When a La(Ba) center in Ba2ZnGe2O7 (P-42_1m, tetragonal) (under the most favorable growth conditions for the defect) is calculated with r²SCAN with HSE06 band edges, the formation energy at the VBM for charge state +1 is -3.08 eV and the formation energy at the VBM for charge state -1 is 5.57 eV. We ran r²SCAN+rVV10 with HSE06 band edges on a Mn(Ga) center in CdGa4Sb4Se (R3m, rhombohedral) (lattice site 3a (0 0 0.4), growth environment most favourable for its incorporation) (remark: further charges may be stable) and found that its formation energy at the VBM for charge state -1 is 0.83 eV. We ran r²SCAN+rVV10 with HSE06 band edges on a Sb(N) center in hexagonal antiperovskite Ba3SbN (under the most favorable growth conditions for the defect) and found that its formation energy at the VBM for charge state +1 is 2.63 eV and its formation energy at the VBM for charge state 0 is 3.23 eV. We ran r²SCAN with HSE06 band edges on Si on N's site in InN (F-43m) (in equilibrium with the phases into which the crystal would decompose) (remark: further charges may be stable) and found that its formation energy at the VBM for charge state +3 is 2.35 eV, its formation energy at the VBM for charge state +2 is 2.77 eV and its formation energy at the VBM for charge state +1 is 3.22 eV. When a Nb(Hf) center in Hf2ON2 (P1, triclinic) (lattice site 1a (0.0 0.51 0.5), growth environment most favourable for its incorporation) is calculated with r²SCAN with HSE06 band edges (remark: further charges may be stable), the formation energy at the VBM for charge state +1 is -1.48 eV, the formation energy at the VBM for charge state 0 is 1.28 eV, the formation energy at the VBM for charge state -1 is 4.42 eV, the formation energy at the VBM for charge state -2 is 7.43 eV and the formation energy at the VBM for charge state -3 is 10.79 eV. We ran r²SCAN with HSE06 band edges on a Mo(V) center in BaAg2MgV2O8 (P-3, trigonal) (host decomposition products as atomic reservoirs) and found that its formation energy at the VBM for charge state +1 is -1.09 eV, its formation energy at the VBM for charge state 0 is 2.33 eV and its formation energy at the VBM for charge state -1 is 6.10 eV. When a F(O) center in ringwoodite (magnesium orthosilicate) (under the most favorable growth conditions for the defect) is calculated with r²SCAN with HSE06 band edges, the formation energy at the VBM for charge state +1 is -2.67 eV and the formation energy at the VBM for charge state -1 is 8.65 eV. We ran r²SCAN with HSE06 band edges on a La(Ba) center in barium lanthanum platinum oxide (BaLa2PtO5) (P4/mbm, tetragonal) (under the most favorable growth conditions for the defect) and found that its formation energy at the VBM for charge state +1 is 0.03 eV, its formation energy at the VBM for charge state 0 is 2.92 eV and its formation energy at the VBM for charge state -1 is 5.95 eV.